{"compound": "AgNi(O2)2", "space_group": "P-1, No. 2", "method": "r2SCAN+U", "largest spin moment within a sphere [μB]": 1.62}
{"compound": "ordered K1.5Li0.5TlI3", "space_group": "C2/m, No. 12", "method": "r2SCAN+rVV10", "mean Bader charge (K) [e]": 0.82, "mean Bader charge (Li) [e]": 0.93, "mean Bader charge (Tl) [e]": 0.58, "mean Bader charge (I) [e]": -0.76}
{"compound": "Ba3CaNp2O9", "space_group": "C2, No. 5", "method": "r2SCAN+U", "electrons per atom (filled shells, O 2p)": 4.9, "band centre from the valence band top (filled shells, O 2p) [eV]": -2.97}
{"compound": "YIr2Ge2", "space_group": "P4/nmm, No. 129", "method": "r²SCAN", "remark": "metallic, and in good metals electrons carry most of the heat", "bulk over shear modulus": 3.33, "longitudinal sound speed [km/s]": 4.61, "transverse sound speed [km/s]": 2.13, "mean sound speed [km/s]": 2.40, "Debye temperature [K]": 275, "minimum lattice thermal conductivity [W/(m K)]": 0.73}